When Pb substituting for In (site 1 of 2) in ScIn4GaN6 (P3) (1 in 12) is calculated with r2SCAN, the substitution energy E_sub is 2.3 eV.

When a neutral Na vacancy in CsNa₂CuO₂ (#139) (30-atom host supercell) is calculated with N12, the total spin magnetic moment of the cell is 1 Bohr magnetons and the largest local spin magnetic moment μ_spin is 0.076 Bohr magnetons.